| compound | space group | case | method | remark | net spin moment of the cell [μB] | largest spin moment on one atom [μB] |
|---|---|---|---|---|---|---|
| tetragonal zirconium oxide | - | molybdenum substituting for zirconium, site fraction 1/8 | DFT (r2SCAN) | - | 2 | 1.668 |
| HfSnO$_{4}$ | Pmn2$_{1}$ | lanthanum substituting for hafnium, site fraction 1/4 | DFT (r2SCAN) | doubtful: the moment doesn't fit the electron count, so bands are partly filled on this k-mesh | 0.599 | 0.104 |
| AlB5N6 | P3m1 | Si substituting for B (site 3 of 5), 5% Si | DFT (PBEsol) | - | 0.999 | 0.091 |
| LiMnPO4 | Cmcm | neutral P vacancy, 28-atom cell | vdW-DF2 | not the ground state | 15 | 3.480 |
| Na2SVO4F3 | P-1 | neutral Na vacancy (next to 2 F and 5 O), 44-atom cell | DFT (PBEsol) | - | 7 | 1.471 |
| Al6N5P | P31m | Ge substituting for P, 1 in 6 | r²SCAN+D3(BJ)-ATM | - | 1 | 0.265 |
| AlSBr | C2/m | Ge substituting for Al, 1 in 12 | DFT (r2SCAN) | - | 1 | 0.209 |
| BaB2VO6 | R-3 | Be substituting for B, 1 in 8 | r²SCAN+rVV10 | - | 3 | 0.791 |
| InGa$_{4}$Al$_{2}$As$_{7}$ | R3m | neutral arsenic-site vacancy (site 3 of 7), 42-atom supercell | PBE0 | doubtful | 0.500 | 0.056 |
| ScIn$_{2}$AlN$_{4}$ | Amm2 | magnesium substituting for scandium, site fraction 1/4 | MS-B86bl | - | 0.998 | 0.101 |
| CuSiO$_{3}$ (copper metasilicate) | Pmma | lithium substituting for silicon, dopant: Li, 12.5% | LDA+U | not the ground state; doubtful: the moment doesn't fit the electron count, so bands are partly filled on this k-mesh | 6.855 | 0.679 |
| Na$_{4}$CdAs$_{2}$ | R$\bar{3}$m | neutral sodium-site vacancy (9-fold site), 28-atom supercell | DFT-LDA | doubtful | 0.229 | 0.024 |
| Al$_{6}$PAs$_{5}$ | C2 | neutral aluminum-site vacancy (site 1 of 3), 48-atom supercell | DFT (PBEsol) | doubtful: the moment doesn't fit the electron count, so bands are partly filled on this k-mesh | 1.611 | 0.222 |
| K$_{2}$RuBr$_{6}$ | Fm$\bar{3}$m | neutral native potassium interstitial, 36-atom supercell | hybrid DFT (HSE06) | - | 7 | 1.581 |
| zinc-blende gallium(III) phosphide | - | copper substituting for gallium, site fraction 1/27 | r²SCAN+rVV10 | doubtful: the moment doesn't fit the electron count, so bands are partly filled on this k-mesh | 1.25 | 0.230 |
| ScPoBr | Pmmn | neutral polonium-on-scandium antisite defect, 24-atom supercell | optB88-vdW | doubtful | 0.333 | 0.123 |
| Rb$_{4}$CdP$_{2}$ | R$\bar{3}$m | germanium substituting for phosphorus, site fraction 1/8 | hybrid DFT (HSE06) | - | 1 | 0.265 |
| MgLa2GeO6 | R-3 | As substituting for O, 1 in 18 | DFT (PBEsol) | doubtful | 0.125 | 0.038 |
| chalcopyrite CdSnP2 | I-42d | W substituting for Sn, 1 in 8 | DFT (r2SCAN) | - | 2 | 0.989 |
| Ag$_{2}$IrF$_{6}$ | P$\bar{3}$1m | neutral oxygen interstitial, 27-atom supercell | HISS | - | 5 | 1.137 |
| SrCaI$_{4}$ | P2/m | tellurium substituting for iodine (next to 1 Ca and 2 Sr), site fraction 1/16 | DFT-LDA | - | 1 | 0.597 |
| β2-Na2ThF6 | - | V_Na^{0}, supercell size: 27 atoms | r²SCAN+D3(BJ) | - | 1 | 0.088 |
| BaPdNiO$_{4}$ | Imma | strontium substituting for barium, site fraction 1/4 | r²SCAN+rVV10 | - | 8 | 1.635 |
| tetragonal K3MnH5 | I4/mcm | Mn_i[0] defect, supercell size: 36 atoms | AM05 | not the ground state | 21 | 4.077 |